1. orthorhombic GaCo3 (space group Immm): TASK magnetic moment per atom 1.31 μB/atom
2. tetragonal CdPt2Cr (space group P4/mmm), uniaxial strain ε = +2.4% along [110]: HSE calculated band gap 0.00 eV
3. orthorhombic ZnHgMgSe3 (space group Imm2): LDA hole effective mass (harmonic mean over directions) 0.206 m_e
4. monoclinic HfSe3 (space group P21/m), uniaxial strain ∥ [100]: +2%, transverse dimensions constant: HSE06+D3 calculated band gap 1.12 eV; vs experimental value: unstrained HfSe3 (ZrSe3 type, P21/m): optical gap 1.02 eV (diffuse reflectance spectroscopy)